LAK on r2SCAN geometries run on amorphous InGaZnO4 of low density (5.53 g/cm³), In atom (bonded to 5 O at 2.11 to 2.17 Å), defect-free, quenched sample 4 (remark: such values missed their lab check, which had only other elements; a learned potential made the glass) finished: ¹¹⁵In quadrupolar coupling constant C_Q = 179 MHz